Q: What does optB88-vdW give for aluminum substituting for tin (Al_Sn) in PbSnO2 (Imma, #74) (12.5% Al)?
A: The calculated maximum gap around the Fermi energy is 0.908 eV and the calculated HOMO-LUMO gap is 0.000 eV.

Task: estimate the B3LYP result for Mo2SSe2Te (P3m1).
Answer: calculated maximum gap around the Fermi energy 1.460 eV and calculated HOMO-LUMO gap 1.460 eV